{"compound": "β-Si3N4(0001) with 6.0 Cl and 6.0 NH per nm²", "system": "etch step (*N)2(*NH)SiCl + HCl(g) → (*N)(*NH)SiCl2 + *NH (HCl breaking the Si-N back bond (to *N)), 1.50 nm² cell", "method": "r2SCAN+rVV10", "remark": "one edge is a state of the slab's back; the product is barely a minimum", "calculated HOMO–LUMO gap of the thin slab with the reaction products adsorbed, including surface states [eV]": 4.48}
{"compound": "(2×1) Si(100) with one chlorine atom chemisorbed on each atom of the surface dimers", "system": "etch step (*Si)2(*SiCl)SiCl + FNO(g) → (*Si)(*SiCl)SiClF + *Si(NO) (FNO breaking the Si-Si back bond), 1.18 nm² surface cell", "method": "HSE06-D3(BJ)//r2SCAN+rVV10", "remark": "its k-points omit Γ, so the gap may be too wide", "calculated thin-slab energy gap before the reaction step, taking surface states into account [eV]": 1.95, "slab valence band maximum (VBM) including surface states, relative to vacuum, before reaction [eV]": -6.55, "position of the slab's lowest empty level prior to reaction, with the vacuum level set to zero [eV]": -4.60}
{"compound": "Ge(111), with one H on each top Ge atom", "system": "etch step Cl2(g) → Cl (on a further Ge) + Cl (on a further Ge), with the surface's Ge-Ge and Ge-Ge parted, and Ge-H formed (the first reaction of Cl2 near the Ge-Ge back bond of (*Ge)GeCl3; once the site has reacted with 2 HCl), 1.25 nm² cell", "method": "HSE06-D3(BJ)//r2SCAN+rVV10", "remark": "its k-points omit Γ, so the gap may be too wide", "calculated thin-slab energy gap before the reaction step, taking surface states into account [eV]": 1.43, "slab valence band maximum (VBM) including surface states, relative to vacuum, before reaction [eV]": -5.59, "position of the slab's lowest empty level prior to reaction, with the vacuum level set to zero [eV]": -4.16, "calculated HOMO–LUMO gap of the thin slab with the reaction products adsorbed, including surface states [eV]": 1.17}
{"compound": "α-cristobalite SiO2(101) at a single-silanol coverage of 4.9 groups/nm²", "system": "etch step (*O)SiF3 + H2O(g) + H2O(g) → *OH + H2O(g) + SiF3(OH)(g) (H2O breaking the last Si-O back bond, with a second H2O as the proton's relay; once the site has reacted with 2 HF), 1.63 nm² surface cell", "method": "HSE06-D3(BJ)//r2SCAN+rVV10", "calculated thin-slab energy gap before the reaction step, taking surface states into account [eV]": 7.73, "slab valence band maximum (VBM) including surface states, relative to vacuum, before reaction [eV]": -9.20, "position of the slab's lowest empty level prior to reaction, with the vacuum level set to zero [eV]": -1.47, "calculated post-step slab gap (thin slab, incl. surface states, free of gaseous products) [eV]": 7.70, "top of the slab's occupied states relative to vacuum at the end of the step, with any evolved gas removed [eV]": -9.10, "lowest unoccupied energy level of the slab relative to vacuum after the reaction step and removal of any gaseous product [eV]": -1.39}